Al(N(CH3)2)3Cl(ad) → Al(N(CH3)2)3(ad) + Cl(ad) on Ni2Al3(10-11) (Al-terminated)
functional: harmonic transition-state theory on RPBE//rev-vdW-DF2
log10 of the forward rate constant in s⁻¹ (200 °C): 8.4
log10 of the forward rate constant in s⁻¹ (300 °C): 9.4
log10 of the forward rate constant in s⁻¹ (400 °C): 10.1
log10 of the backward rate constant in s⁻¹ (300 °C, per site at unit coverages): -1.0